Simulation summary

Crystal, Symmetry, Method, Remark, Result
HgSnSeTe, P4/mmm, HSE06 hybrid DFT, doubtful: it includes the strain energy of another functional's geometry, total energy with respect to the Amm2 structure -83.47 meV atom⁻¹
WIr2Co, I4/mmm, GGA-PBEsol, -, "total energy with respect to the Amm2 structure 56.95 meV atom⁻¹; VRH Poisson's ratio 0.270; longitudinal sound velocity vl (polycrystalline) 5.485 km s⁻¹; speed of sound (shear waves, polycrystal) 3.079 km s⁻¹; Debye temperature derived from elastic moduli 428.0 K"
cubic barium titanium oxide, -, MACE-MPA-0 (machine-learned potential), -, total energy with respect to the Amm2 structure 12.06 meV atom⁻¹
SnGe, P63mc, AM05, doubtful: it includes the strain energy of another functional's geometry, total energy with respect to the Amm2 structure -87.10 meV atom⁻¹
FePdNi, Imm2, r2SCAN meta-GGA, doubtful: it includes the strain energy of another functional's geometry, total energy with respect to the Amm2 structure -3.19 meV atom⁻¹
Sn2STe, P4/mmm, SCAN+rVV10, -, total energy with respect to the Amm2 structure 45.32 meV atom⁻¹